Calculated properties

When gaseous Cu(iPr-amd) (10 Pa in 100 Pa of N2, iPr-amd: N,N'-diisopropylacetamidinate) is calculated with unimolecular rate theory on PBE0-D3(BJ) (remark: the same calculation in ωB97M-V missed its lab check on main-group rates; the vapour is mostly oligomers, which may decompose faster; faster routes may be missing), the log10 of the total one-step unimolecular decomposition rate by way of monomers in s⁻¹ (400 °C) is -1.5.